DFT results

[LAK] InGaSc₃AlN₆ (Cm, No. 8) (remark: doubtful: it includes the strain energy of another functional's geometry): energy of mixing ΔE_mix (reference states: InGaAl₄N₆ and InGaSc₄N₆, both in space group Cm) = 55.17 meV per atom